Computed values

formula	symmetry	case	functional	remark	result
SrCaHf2O6	#146	-	r2SCAN+rVV10	-	compression modulus 167 GPa
Sr15LaTa7TcO24N8	#1	-	DFT-r2SCAN	-	formation energy from the elements -2.70 eV per atom
Sc2ZrGa	#164	-	DFT-r2SCAN	-	formation energy from the elements -0.37 eV per atom
Pb18PdZr5Ti12O54	#6	-	DFT-r2SCAN	-	ρ 7.89 g/cc; decomposition energy (negative if stable) 29 meV per atom; crystal binding energy relative to isolated atoms 5.72 eV per atom
Nb3SeS3	P21/m	(100) surface	r2SCAN+rVV10	-	surface energy σ 0.95 J/m^2
PbCeSi2O8	#119	-	DFT-r2SCAN	-	formation energy from the elements -2.58 eV per atom
CuCd2AlTe4	#82	-	r2SCAN+rVV10	-	net magnetization 0.00 μB per atom
Ga2Zr7N7	#129	-	DFT-r2SCAN	-	volume 13.1 Å3/atom
Hf13Ge2N12	#166	-	DFT-r2SCAN	-	shear elastic modulus 157 GPa; elastic modulus (E) 388 GPa
PaPt2In	#11	-	DFT-r2SCAN	-	shear elastic modulus 31 GPa; elastic modulus (E) 84 GPa
Cs7LiPt4Br8Cl16	#35	-	HSEsol	-	εs 5.6
Ti2Os3Ge	#164	(0001) surface plane	DFT-r2SCAN	may be polar	surface energy σ 2.83 J/m^2
Cs20RhAs3S16F8	#38	-	HSEsol	-	formation energy from the elements -1.51 eV per atom
Mg8Zn3GaSe12	#8	-	DFT-r2SCAN	-	net magnetization 0.00 μB per atom
Ru2TaIn	#225	-	DFT-r2SCAN	-	shear elastic modulus 124 GPa; elastic modulus (E) 319 GPa
Ti8TaW11N20	#99	-	DFT-r2SCAN	-	formation energy from the elements -1.08 eV per atom
MoTe15O48	#148	(2-1-13) surface plane	DFT-r2SCAN	-	surface energy σ 1.22 J/m^2
Ca7BeNb8F48	#1	-	DFT-HSE06	-	calculated band gap Eg 1.90 eV
LiCrSiO4	#62	-	r2SCAN+U	the magnetic order is undecided	net magnetization 0.00 μB per atom
Cs2SiSb2	#56	-	r2SCAN+rVV10	-	formation energy from the elements -0.46 eV per atom
Cs3Rb2C6	#20	-	r2SCAN+rVV10	-	formation energy from the elements 0.00 eV per atom
Fe3Pd	#123	-	DFT-r2SCAN	-	compression modulus 179 GPa
K4Bi2Si2O7(CO3)2	#166	-	DFT-HSE06	-	calculated band gap Eg 5.12 eV
Sc2Te3	#11	-	r2SCAN+rVV10	-	net magnetization 0.00 μB per atom
KSi2P3	#115	-	DFT-r2SCAN	-	net magnetization 0.00 μB per atom
Ba3SrGe2	P-62m	(10-12) surface	DFT-r2SCAN	-	surface energy σ 0.55 J/m^2
Ag2Hg2PdF18	#147	-	DFT-r2SCAN	-	volume 14.3 Å3/atom
BaSO4	#141	(112) surface plane	DFT-r2SCAN	-	surface energy σ 0.42 J/m^2
Ca2ScO3	#71	-	DFT-r2SCAN	-	compression modulus 138 GPa
Ba2AgTaO5	#63	-	DFT-HSE06	-	calculated band gap Eg 2.78 eV
Mn2Al3Si2	#8	-	DFT-r2SCAN	-	formation energy from the elements -0.14 eV per atom
Mg2ZnTe3	Imm2	-	r2SCAN+rVV10	-	net magnetization 0.00 μB per atom